* MgZrNb2O8 (space group #3), neutral Vac_Nb defect (site 2 of 2), 48-atom cell: vdW-DF-C09 M_tot per cell 5 μB, highest spin moment of any atom 1.177 μB
* OsGa2 (space group #70), neutral Vac_Os defect, 36-atom cell: DFT-HSE06 computed HOMO-LUMO gap 0.079 eV
* BaSr2LaIn4 (space group #139): DFT-PBEsol density of states within about 0.4 eV of the Fermi energy 0.656 states/eV per atom, highest Gamma-point phonon wavenumber of the calculated cell 133.4 cm⁻¹, enthalpy of mixing ΔH_mix from the P4/mmm end members Sr3LaIn4 and Ba3LaIn4 1.063 meV per atom
* ZrSnMoSe6 (space group #163): rev-vdW-DF2 formation energy from the elements -0.63 eV per atom
* WPd4 (space group #87): DFT-r2SCAN (remark: doubtful: two programs disagree under PBEsol) index of refraction at 589 nm 5.113
* δ1-MoN: PBEsol+DMFT largest long-lived d-shell local moment in the paramagnetic state 0.080 μB, maximum short-time (τ = 0) d-shell moment 1.698 μB, quasiparticle mass enhancement 1.113
* Pb3SeTe2 (space group Immm), (001) surface, 13.4 Å film: SevenNet-0 (machine-learned potential) E_surf 0.20 J/m2
* GeSi5 (space group #186), neutral Si_Ge defect, 48-atom cell, Ge-rich: DFT-PBEsol E_form -0.11 eV
* Hf2Ni4ZnIn (space group #164), (10-10) facet, 10.8 Å film: optPBE-vdW WF 4.09 eV
* Zr4AlC3 (space group #194), neutral C_i defect, 48-atom cell: DFT-HSE06 density of states within about 0.4 eV of the Fermi energy 0.188 states/eV per atom
* KHO (space group #14), (010) facet, 3.9 Å film: HSEsol (remark: doubtful: it includes the strain energy of another functional's geometry) E_surf 0.22 J/m2
* Heusler ZrNi2Ga (space group #225): DFT-PBEsol density of states within about 0.2 eV of the Fermi energy 0.791 states/eV per atom, mean Fermi speed 3.226 10⁵ m/s
* chalcopyrite ZnGeN2, (110) facet, 9.6 Å film: DFT-HSE06 computed E_gap 2.70 eV; vs measured: bulk ZnGeN2 (Pna21): band gap = 3.4 eV (photoluminescence)
* Ir3Co (space group #187), (11-20) facet, 4.0 Å film: DFT-HSE06 (remark: doubtful: it includes the strain energy of another functional's geometry) E_surf 2.73 J/m2
* ordered ZnSn0.5Si0.5P2 (space group #82), Pb_Si defect, 1 in 5: DFT-PBEsol substitution energy 1.49 eV
* ordered Hf0.5Ti0.5S0.5Se1.5 (space group #12), sheet, 1 layer: HSE06+D3 electron affinity χ 5.23 eV